Computed values

1. formation of adsorbed hydrogen and nitrogen atoms from adsorbed NH on silicon-terminated hexagonal MoSi$_2$(10$\bar{1}$1): optB88-vdW//rev-vdW-DF2 (remark: not checked against measurements) ΔE of reaction with adsorbates at infinite separation 0.51 eV
2. *CH$_2$CHCC → *CHCHCC + *H on the Al/Rh-terminated RhAl(110) facet: RPBE//rev-vdW-DF2 (remark: not checked against measurements) ΔE of reaction with adsorbates at infinite separation 0.19 eV
3. COOH* → CO* + OH* on Co/Si-terminated CoSi$_2$(110): RPBE//rev-vdW-DF2 (remark: not checked against measurements) ΔE of reaction with adsorbates at infinite separation -1.17 eV
4. conversion of the ring species cyclo[C(CH$_3$)N(CH$_3$)SiHN(CH$_3$)]* to cyclo[C(CH$_3$)N(CH$_3$)SiN(CH$_3$)]* with release of H* onto Ir(111): rev-vdW-DF2 (remark: not checked against measurements) ΔE of reaction with adsorbates at infinite separation 0.22 eV
5. clean Mo(110) surface, reaction Hf(NMe2)4 → C8H23HfN4* + H* (by C-H scission; Hf(NMe2)4 = tetrakis(dimethylamido)hafnium) at a full inhibitor layer of ethanol (bound by EtOH → C2H5O* + ½ H2; 5.9 per nm²), 1.54 nm² surface unit cell: r2SCAN+rVV10 (remark: not checked against measurements) reaction energy before product desorption, relative to the separated reactants 0.01 eV
6. amorphous TiO2 with 4.1 OH per nm², reaction O-H* + Ru(C6H6)(chd) → O-Ru(chd)(C6H6·H)* (Ru(C6H6)(chd) = (benzene)(1,3-cyclohexadiene)ruthenium), 1.46 nm² cell: HSE06-D3(BJ)//r2SCAN+rVV10 (remark: not checked against measurements; one patch of a glass that a learned potential made) ΔE$_{rxn}$ (separated reactants → adsorbed products, surface annealed) -1.00 eV
7. reaction tmm* → CH2C(CH)CH2* + H* on Al-terminated θ-CuAl2(001), tmm: trimethylenemethane: RPBE//rev-vdW-DF2 (remark: not checked against measurements; the surface itself rearranges) ΔE of reaction with adsorbates at infinite separation 0.81 eV
8. clean Cu(111) surface, reaction TaCl5 → TaCl4* + Cl*, 0.88 nm² surface unit cell: optB88-vdW//r2SCAN+rVV10 (remark: not checked against measurements) ΔE$_{rxn}$ (separated reactants → adsorbed products, surface annealed) -1.35 eV
9. SiO$_2$ (amorphous, dried, strained exposed Si, 1.4 free OH/nm²), reaction MoOCl4 → MoOCl3* + Cl*, 1.45 nm² surface unit cell: optB88-vdW//r2SCAN+rVV10 (remark: not checked against measurements; one patch of a glass that a learned potential made; the slab has a lower form) reaction energy before product desorption, relative to the separated reactants -2.91 eV
10. splitting of adsorbed Ta(NH$_2$)Cl$_4$ into adsorbed Ta(NH$_2$)Cl$_3$ and one chlorine adatom on the nitrogen-terminated (10$\bar{1}$1) plane of epsilon-phase TaN: r2SCAN+rVV10//rev-vdW-DF2 (remark: this method puts whole depositions too far uphill; a bond is so stretched that an adsorbate may be little more than its pieces) ΔE of reaction with adsorbates at infinite separation -1.37 eV
11. the reaction Al(Me-amd)(CH3)2* → Al(Me-amd)(CH3)* + CH3* on Ru(0001), Me-amd: N,N'-dimethylacetamidinate: RPBE//rev-vdW-DF2 (remark: this method puts whole depositions too far uphill; a bond is so stretched that an adsorbate may be little more than its pieces) ΔE of reaction with adsorbates at infinite separation -0.61 eV
12. SiBr$_2$I$_2$(a) → SiBrI$_2$(a) + Br(a) on the Si-terminated (10$\bar{1}$2) face of TaSi$_2$: RPBE//rev-vdW-DF2 (remark: not checked against measurements) ΔE of reaction with adsorbates at infinite separation -1.16 eV
13. AlN(0001), with NH2 on three in four of the top Al atoms and NH3 on the rest, reaction N-H* + Ru(C6H6)(chd) → N-Ru(chd)(C6H6·H)* (Ru(C6H6)(chd) = (benzene)(1,3-cyclohexadiene)ruthenium), 1.00 nm² cell: rev-vdW-DF2//r2SCAN+rVV10 (remark: not checked against measurements; the polar slab has an unscreened field) reaction energy before product desorption, relative to the separated reactants 2.04 eV
14. bare monoclinic HfO2(-111), etch step *HfCl + HCl(g) → *HfCl-Cl + H (on 1 O) (HCl splitting its H-Cl bond; once the site has reacted with 1 HCl), 1.31 nm² cell: RPBE//r2SCAN+rVV10 (remark: not checked against measurements; other bonds change too; the product isn't quite the equation's) ΔE from the separated reactants to the product -0.25 eV
15. reaction Al(dmap)(CH3)2* → Al(CH3)2* + dmap* on Al/Ni-terminated NiAl(110), dmap: 1-dimethylamino-2-propoxide: optB88-vdW//rev-vdW-DF2 (remark: this method puts whole depositions too far uphill) ΔE of reaction with adsorbates at infinite separation 0.46 eV
16. amorphous Si$_3$N$_4$ with 4.3×10¹⁴ cm⁻² NH$_2$ and 4.3×10¹⁴ cm⁻² NH, reaction N-H* + Hf(NMe2)4 → N-Hf(NMe2)3* + HNMe2 (Hf(NMe2)4 = tetrakis(dimethylamido)hafnium) at a full inhibitor layer of 1,2,4-triazole (bound by triazole + NH2* → C2H2N3* + NH3; 3.4 per nm²), 1.16 nm² surface unit cell: optB88-vdW//r2SCAN+rVV10 (remark: not checked against measurements; its edge-sharing tetrahedra may be unusually reactive; one patch of a glass that a learned potential made; the slab has a lower form) reaction energy before product desorption, relative to the separated reactants 0.03 eV, E(separated products) − E(separated reactants) -0.47 eV
17. the reaction CHCHCHCHCCCHCH* → CHCHCCCHCH* + C2H2* on Si-terminated IrSi(011) (axes b < a < c): optB88-vdW//rev-vdW-DF2 (remark: not checked against measurements) ΔE of reaction with adsorbates at infinite separation -0.15 eV
18. the reaction SiCl2CH3* → SiClCH3* + Cl* on Si-terminated TiSi(210) (axes b < c < a): r2SCAN+rVV10//rev-vdW-DF2 (remark: not checked against measurements) ΔE of reaction with adsorbates at infinite separation 0.02 eV
19. formation of CH$_2$CCH$_2$* and H* from CH$_3$CCH$_2$* on the Mo/N-terminated β-Mo$_2$N(001) slab: RPBE//rev-vdW-DF2 (remark: not checked against measurements) ΔE of reaction with adsorbates at infinite separation -0.33 eV
20. amidinate ligand loss (Al(Me-amd)Cl* → AlCl* + Me-amd*) on the Al/Co termination of CoAl(110), Me-amd: N,N'-dimethylacetamidinate: optB88-vdW//rev-vdW-DF2 (remark: this method puts whole depositions too far uphill) ΔE of reaction with adsorbates at infinite separation 0.05 eV
21. elementary step Al(C$_2$H$_5$)(CH$_3$)* + * → Al(C$_2$H$_5$)* + CH$_3$* on Al-terminated Al$_3$Ti(110): rev-vdW-DF2 (remark: this method puts whole depositions too far uphill) ΔE of reaction with adsorbates at infinite separation 0.08 eV
22. *Al(CH$_3$)Cl$_2$ → *Al(CH$_3$)Cl + *Cl over Rh(111): optB88-vdW//rev-vdW-DF2 (remark: this method puts whole depositions too far uphill) ΔE of reaction with adsorbates at infinite separation -0.13 eV
23. OH-terminated amorphous Al$_2$O$_3$ (7.2 OH nm⁻²), reaction O-[C2H5]* + MoCl5 → O-MoCl4* + [C2H5]Cl at a full inhibitor layer of iodoethane (bound by EtI + H* → C2H5* + HI; 4.5 per nm²), 1.11 nm² surface unit cell: optB88-vdW//r2SCAN+rVV10 (remark: not checked against measurements; one patch of a glass that a learned potential made; the slab has a lower form) reaction energy before product desorption, relative to the separated reactants -0.91 eV, E(separated products) − E(separated reactants) -1.67 eV
24. bare TiN(100) surface, reaction MoCl5 → MoCl4* + Cl* at a full inhibitor layer of methanethiol (bound by MeSH → CH3S* + ½ H2; 6.2 per nm²), 1.78 nm² surface unit cell: r2SCAN+rVV10 (remark: not checked against measurements; other bonds change too) reaction energy before product desorption, relative to the separated reactants -2.75 eV